Within r²SCAN+rVV10, a neutral S atom on P's site in bare InP (001) slab with a mixed-dimer 2×4 reconstruction (2.77 nm² supercell) (remark: this method missed its lab check) is found to have a segregation energy from the seventh atomic layer to the top atomic layer (negative if favourable) of -0.68 eV and a segregation energy from the seventh atomic layer to the third atomic layer (negative if favourable) of -0.58 eV.

Within rev-vdW-DF2//r²SCAN+rVV10, a neutral Te atom on P's site in clean InP(001)-2×4 with mixed dimers (2.77 nm² cell) (remark: r2SCAN+rVV10 missed its lab check) is found to have a segregation energy from the seventh atomic layer to the top atomic layer (negative if favourable) of -1.01 eV, a segregation energy from the seventh atomic layer to the third atomic layer (negative if favourable) of -0.56 eV and a segregation energy from the seventh atomic layer to the fifth atomic layer (negative if favourable) of -0.16 eV.

Within ωB97M-V//r²SCAN+rVV10, a neutral Sb atom on P's site in clean InP(001)-2×4 with mixed dimers (2.77 nm² cell) (remark: r2SCAN+rVV10 missed its lab check) is found to have a segregation energy from the seventh atomic layer to the top atomic layer (negative if favourable) of -0.76 eV, a segregation energy from the seventh atomic layer to the third atomic layer (negative if favourable) of -0.37 eV and a segregation energy from the seventh atomic layer to the fifth atomic layer (negative if favourable) of -0.12 eV.

A neutral N atom on P's site in clean InP(001)-2×4 with mixed dimers (2.77 nm² cell) was studied in RPBE//r²SCAN+rVV10 (remark: r2SCAN+rVV10 missed its lab check; includes a rearrangement of the surface), where its segregation energy from the seventh atomic layer to the top atomic layer (negative if favourable) equals 0.29 eV.

Within RPBE//r²SCAN+rVV10, a neutral C atom on P's site in clean GaP(001)-2×4 with mixed dimers (2.36 nm² cell) (remark: r2SCAN+rVV10 missed its lab check; includes a rearrangement of the surface) is found to have a segregation energy from the seventh atomic layer to the top atomic layer (negative if favourable) of 0.70 eV.

Within HSE06-D3(BJ)//r²SCAN+rVV10, a neutral C atom on As's site in clean GaAs(001) β2(2×4) (2.55 nm² supercell) (remark: r2SCAN+rVV10 missed its lab check; a carrier lies partly on the slab's underside; its electronic state is in doubt; may include the trapping of the dopant's carrier) is found to have a segregation energy from the seventh atomic layer to the top atomic layer (negative if favourable) of 0.06 eV, a segregation energy from the seventh atomic layer to the third atomic layer (a fourfold site) (negative if favourable) of -0.61 eV, a segregation energy from the seventh atomic layer to the third atomic layer (a threefold site next to one anion) (negative if favourable) of 0.14 eV and a segregation energy from the seventh atomic layer to the fifth atomic layer (negative if favourable) of -0.15 eV.

A neutral Bi atom on P's site in clean InP(001)-2×4 with mixed dimers (2.77 nm² cell) was studied in ωB97M-V//r²SCAN+rVV10 (remark: r2SCAN+rVV10 missed its lab check), where its segregation energy from the seventh atomic layer to the top atomic layer (negative if favourable) equals -1.22 eV, its segregation energy from the seventh atomic layer to the third atomic layer (negative if favourable) equals -0.60 eV and its segregation energy from the seventh atomic layer to the fifth atomic layer (negative if favourable) equals -0.17 eV.

A neutral As atom on P's site in clean InP(001)-2×4 with mixed dimers (2.77 nm² cell) was studied in r²SCAN+rVV10 (remark: this method missed its lab check), where its segregation energy from the seventh atomic layer to the top atomic layer (negative if favourable) equals -0.25 eV, its segregation energy from the seventh atomic layer to the third atomic layer (negative if favourable) equals -0.10 eV and its segregation energy from the seventh atomic layer to the fifth atomic layer (negative if favourable) equals -0.04 eV.